{"compound": "AgPtHf", "space_group": "P4/nmm", "method": "DFT-r2SCAN", "interband imaginary permittivity ε″ at 0.5 eV": 17, "interband imaginary permittivity ε″ at 0.75 eV": 12, "interband imaginary permittivity ε″ at 1 eV": 7.1, "interband imaginary permittivity ε″ at 1.25 eV": 10, "interband imaginary permittivity ε″ at 1.5 eV": 16, "interband imaginary permittivity ε″ at 2 eV": 13}